At the r2SCAN+rVV10 level, Ni2TeS3 in R-3m, No. 166 shows a net spin moment of 0.00 μB/atom. At the r²SCAN level, Cu7Be6 in I4/mmm, No. 139 shows an E_form of -0.10 eV/atom. According to G0W0@r2SCAN, Ca2TiNbO6 in P2_1/c, No. 14 has a quasiparticle band narrowing at the Fermi energy (G₀W₀ on top of r²SCAN) of 11 %, a G0W0 occupied bandwidth (r2SCAN starting point) of 0.50 eV and a Fermi-level renormalisation factor Z from single-shot GW on r²SCAN of 0.56. At the r²SCAN level, MgMnNi4Ge2 in Fd-3m, No. 227 shows an orientationally averaged coefficient of linear thermal expansion αL at 300 K from fully quasiharmonic r²SCAN calculations of 19.8 10⁻⁶/K and an absolute ratio of negative- to positive-Grüneisen mode contributions to thermal expansion at 300 K, calculated with r²SCAN of 0.00 %. According to B3LYP, KAlTi7O16 in Pm, No. 6 has a density ρ of 2.79 g/cm^3 and an energy relative to competing phases of 48 meV/atom. At the HSE06 level, Li3Sr2InO4 in R3m, No. 160 shows a calculated band-gap energy of 1.64 eV. According to r²SCAN, YMo2SiC in Cmcm, No. 63 has a net spin moment of 0.00 μB/atom. At the r²SCAN level, Sr2HgSn in Fm-3m shows an energy relative to competing phases of -38 meV/atom. At the r²SCAN level, Ca2Cu3Zn8Al6 in P-1, No. 2 shows a net spin moment of 0.00 μB/atom. At the r²SCAN level, TiNbN2 in P6_3/mmc, No. 194 shows a root-mean-square band velocity at EF of 3.22 10⁵ m/s, an unscreened plasma frequency along a of 3.97 eV, an intraband plasma frequency for b-axis polarisation of 3.97 eV, a plasma frequency ωp along c of 3.97 eV and an ωp,max/ωp,min of 1.00. At the r²SCAN level, LuYO2S in P3m1 shows a V/N of 15.9 Å^3/atom. At the r2SCAN+rVV10 level, SnS (stannous sulfide) in P2_13, No. 198 shows a net spin moment of 0.00 μB/atom. At the r²SCAN level, NaLaSn2(P2S6)2 in P1, No. 1 shows a shear modulus μ of 14 GPa and a modulus of elasticity of 34 GPa. At the r²SCAN level, TiSCl in Pmmn, No. 59 (wavelength: 633, thickness: 10) shows a red–green coordinate a* of -1, a CIELAB b* of -5, a CIE 1976 a,b chroma of 5, a solar absorptance of a flat surface of 64 %, a visible light transmittance of a film 10 nm thick of 63 % and a spectral bandwidth of optical hyperbolicity of 1.41 eV. At the r2SCAN+rVV10 level, GeNbCl6F2 in C2/m, No. 12 shows a V/N of 24.8 Å^3/atom. At the r²SCAN level, CaCoO3 in Imma shows a net spin moment of 0.49 μB/atom.